Q: What does HISS give for a near-interface C dangling bond (three C–Si back bonds) in SiO2/4H-SiC(11-20) after F addition (0.9 Å into the 4H-SiC from interface 1) (remark: one site in one model; shallow levels aren't counted; a lower structure may be missing)?
A: The most stable charge state from the VBM to the CBM of 4H-SiC is 0.00 e.